Calculations on an O atom (bonded to 3 In and 1 Ga; 3.51 Å from the defect) at interstitial H (charge +1; as a hydroxyl; nearest metals Ga at 2.5 Å, Zn at 2.6 Å, Zn at 2.7 Å, In at 2.7 Å and Zn at 3.1 Å) in glassy InGaZnO4 with HSE06 on r2SCAN geometries (remark: such values missed their lab check; a learned potential made the glass) yield a ¹⁷O QCC (C_Q) of -2.79 MHz.